When Sr4SnO6 in Cmce is calculated with DFT (r2SCAN) (remark: no self-trapped carrier was found), the stabilization energy due to electron self-trapping is 0.00 eV.
We ran DFT (r2SCAN) on MgHfO3 in R-3 and found that its stabilization energy due to electron self-trapping is 0.70 eV, its depth of the electron polaron state below the conduction band minimum is 2.00 eV and its self-trapping energy of a metal- or metalloid-centered electron polaron is 0.70 eV.
We ran DFT (r2SCAN) on TiSnO4 in P-421m and found that its stabilization energy due to electron self-trapping is 0.16 eV, its depth of the electron polaron state below the conduction band minimum is 0.89 eV and its self-trapping energy of a metal- or metalloid-centered electron polaron is 0.16 eV.
We ran DFT (r2SCAN) on Zn3V2O8 in Cmce and found that its stabilization energy due to electron self-trapping is 0.52 eV, its depth of the electron polaron state below the conduction band minimum is 1.23 eV and its E_CBM − E_level for an electron self-trapped on vanadium is 1.23 eV.
We ran DFT (r2SCAN) on CuVO3 in C2/c and found that its stabilization energy due to electron self-trapping is 0.08 eV and its depth of the electron polaron state below the conduction band minimum is 0.31 eV.
When calcite-type ScBO3 in R-3c is calculated with DFT (r2SCAN), the stabilization energy due to electron self-trapping is 0.46 eV, the depth of the electron polaron state below the conduction band minimum is 1.47 eV and the E_CBM − E_level for an electron self-trapped on boron is 0.00 eV.
We ran DFT (r2SCAN) on Nb2O5 in C2 (remark: no self-trapped carrier was found) and found that its stabilization energy due to electron self-trapping is 0.00 eV and its self-trapping energy of a metal- or metalloid-centered electron polaron is 0.00 eV.
When Al2SeO6 in P42/mnm is calculated with DFT (r2SCAN), the stabilization energy due to electron self-trapping is 0.66 eV and the depth of the electron polaron state below the conduction band minimum is 1.89 eV.
We ran r2SCAN+rVV10 on Ruddlesden-Popper Ba2SnO4 (remark: no self-trapped carrier was found) and found that its stabilization energy due to electron self-trapping is 0.00 eV and its self-trapping energy of a metal- or metalloid-centered electron polaron is 0.00 eV.
When monoclinic SrNb2O6 is calculated with DFT (r2SCAN), the stabilization energy due to electron self-trapping is 0.20 eV, the depth of the electron polaron state below the conduction band minimum is 0.65 eV and the self-trapping energy of a metal- or metalloid-centered electron polaron is 0.20 eV.
We ran r2SCAN+rVV10 on rhombohedral perovskite BaCeO3 and found that its stabilization energy due to electron self-trapping is 0.75 eV and its depth of the electron polaron state below the conduction band minimum is 1.47 eV.
We ran r2SCAN+rVV10 on Hg2CdTe3 in Cc (remark: no self-trapped carrier was found) and found that its stabilization energy due to electron self-trapping is 0.00 eV and its self-trapping energy of a metal- or metalloid-centered electron polaron is 0.00 eV.